1. rhombohedral Bi1 Cr4 Se8 [R-3m, No. 166], neutral Cr vacancy (site 1 of 2), 26-atom supercell, referenced to the pure elements: r2SCAN+rVV10 (remark: doubtful: it includes the strain energy of another functional's geometry) defect formation enthalpy ΔHf 1.95 eV
2. triclinic Pt1 Sn3 Sr3 [P-1, No. 2], neutral Sr vacancy (15-fold site), 28-atom supercell, referenced to the pure elements: SevenNet-0 (machine-learned potential) defect formation enthalpy ΔHf 2.24 eV